Computed values

formula	method	nearest surface Mo distance from adsorbate C [Å]	C–C bond distance in the adsorbate [Å]
C2(ads) on Mo(110)	rev-vdW-DF2	2.06	1.35